First-principles data

Crystal & Space group & Case & Method & Remark & Result \\
\hline
Li2CdMn3O8 & R-3m & -3% biaxial strain in the (11-20) plane & MACE-MPA-0 (machine-learned potential) & - & energy relative to the unstrained cell 11.80 meV/atom; mean in-plane stress, positive in tension -5.408 GPa \\
wurtzite zinc oxide & - & +2% uniaxial strain along [11-20] & PET-MAD-S 1.6 (machine-learned potential) & - & lowest optical phonon at the zone centre (negative if imaginary) 91.61 cm⁻¹ \\
KScRu2O6 & I-42m & - & PBEsol & - & lattice constant a 5.473 Å; lattice constant c 7.463 Å; density 5.678 g/cm³; mean distance to the nearest neighbour 2.026 Å \\
InGa2N3 & Imm2 & at 1 GPa & PBEsol & - & hole mass (harmonic mean over directions) 0.229 m_e; shear modulus (Hill average) 83.66 GPa; Young's modulus (Hill average) 216.0 GPa; Poisson's ratio (Hill average) 0.291; longitudinal speed of sound in a polycrystal 6.588 km/s \\
CaMg2Sb2 & P-3m1 & on the lattice of CaMg2Bi2 & r2SCAN & - & bulk modulus 35 GPa \\
ordered Mg0.125Hg0.375Zn0.5S & Pm & +1.5% uniaxial strain along [100] & PBEsol & - & hole mass (harmonic mean over directions) 0.320 m_e; energy relative to the unstrained cell 0.924 meV/atom; uniaxial stress, positive in tension 0.960 GPa \\
indium monoselenide & F-43m & - & RPBE+D3 & - & volume 35.7 Å³/atom \\
HfWCAl & R3m & - & MACE-MPA-0 (machine-learned potential) & - & elastic constant C44 61.92 GPa; Poisson's ratio (Hill average) 0.318; longitudinal speed of sound in a polycrystal 5.076 km/s; transverse speed of sound in a polycrystal 2.622 km/s; elastic Debye temperature 354.2 K \\
Pb2ZrSnSe6 & Cm & - & mBJ & - & hole mass (harmonic mean over directions) 1.229 m_e \\
GeSiO4 & P-3m1 & - & PBEsol & doubtful & hole mass (harmonic mean over directions) 1.926 m_e \\
ordered Na1.5Li0.5O & Pn-3m & - & r²SCAN+rVV10 & - & computed smallest direct gap 3.078 eV \\
rhombohedral potassium niobate & R3m & - & PBEsol & doubtful & hole mass (harmonic mean over directions) 1.357 m_e \\
Ru2CoAl3 & Pmmm & - & rev-vdW-DF2 & doubtful & density of states within about 0.4 eV of the Fermi level 0.653 states/eV per atom \\
Rb4GaTaF12 & P-3m1 & - & PBEsol & without LO-TO splitting & top optical phonon 672 cm-1 \\
BiSbO2Te2 & Cmmm & - & PBE & - & energy of formation -0.48 eV/atom \\
MgZnTe2 & P-4m2 & - & PBE & - & volume 32.0 Å³/atom \\